Calculated properties

Calculations on interstitial C at the coincidence interface of NiAl(110) with two sheets of graphene (one solute atom per 1.04 nm², matched at 9:20 surface cells, rotated by 30°, graphene strained by 0.8% and -1.2%) with r2SCAN+rVV10 (remark: not checked against measurements; an idealized interface, with no sites tried inside the graphene; may not be fully relaxed) yield a free-surface segregation energy from an interstitial site in bulk NiAl (negative if bound) (solute on the NiAl fracture surface) of -2.12 eV.